* HgSO4 (Pmn21): r²SCAN VB1–VB2 splitting 0.00 eV
* BeRb<sub>2</sub>Te<sub>2</sub> (Ibam): r2SCAN+rVV10 VB1–VB2 splitting 0.07 eV
* SmPr<sub>4</sub>N<sub>5</sub> (I4): r²SCAN VB1–VB2 splitting 0.00 eV
* ZrSe2 (P63mc): r2SCAN+rVV10 VB1–VB2 splitting 0.00 eV
* RaH<sub>2</sub> (P6<sub>3</sub>/mmc): r²SCAN VB1–VB2 splitting 0.00 eV
* O3-RhNaO<sub>2</sub>: r²SCAN VB1–VB2 splitting 0.66 eV
* PdSe<sub>2</sub>S<sub>4</sub>Br<sub>2</sub> (P-1): r2SCAN+rVV10 VB1–VB2 splitting 0.04 eV
* LiSi2As3 (Cc): r²SCAN VB1–VB2 splitting 0.19 eV
* RbLiHo2O4 (Cmcm): r²SCAN VB1–VB2 splitting 0.00 eV
* MoLaO<sub>4</sub>Cl (P2<sub>1</sub>/c): r²SCAN VB1–VB2 splitting 0.02 eV
* PdKCsH<sub>2</sub> (I4mm): r²SCAN VB1–VB2 splitting 0.56 eV
* Al2O3 (C2/c): r²SCAN VB1–VB2 splitting 0.08 eV